DFT results

Compound; Space group; System; Method; Remark; Result
AuFrSe; No. 63; (100) face, 14.6 Å slab; HSE06; -; calculated VBM–CBM gap 2.3 eV
Pd2Ti; No. 139; (001) face, 12.9 Å slab; PBEsol; -; density of states within about 0.2 eV of the Fermi energy 0.908 states/eV per atom
Pb2Si4CGe5; R3; -; r²SCAN; -; calculated VBM–CBM gap 0.0 eV
TiHfSe3Te; No. 6; -; SevenNet-0 (machine-learned potential); doubtful: it includes the strain energy of another functional's geometry; heat of formation -1.1 eV per atom
Ga3Al2P2Sb3; R3m; neutral Sb-on-Ga antisite (next to 1 P and 3 Sb), 30-atom cell; MS1; doubtful: the average over energy may be far from the value at the Fermi level itself, and can even change the other way; density of states within about 0.4 eV of the Fermi energy 0.085 states/eV per atom
Mo3W2S2Se8; No. 8; ultrathin sheet, 1-layer; HSE12s; -; ionization potential (IP) 5.7 eV
ScGeSe; No. 129; -; PET-OMat-S (machine-learned potential); -; mean atomic volume 20 Å³/atom
Al2Y4La; No. 166; (10-11) face, 4.5 Å slab; r²SCAN; -; surface energy γ 1.3 J/m²
ZrTi3C2; P-3m1; -; r²SCAN; -; "unit-cell parameter a 6.244 angstrom; cell parameter along the c axis 5.096 angstrom"
SnPtMg; No. 189; -; PBEsol; -; heat of formation -0.6 eV per atom
SnCa4P; No. 123; (101) face, 8.2 Å slab; r²SCAN; -; work function Φ 1.9 eV
Pd3Pt; No. 187; Ga_Pt center, substitution level 1/9; r²SCAN; -; "unit-cell parameter a 2.756 angstrom; cell parameter along the c axis 9.102 angstrom; mean dopant–neighbour distance over the 12 closest atoms 2.739 angstrom; volume change per atom -0.267 %"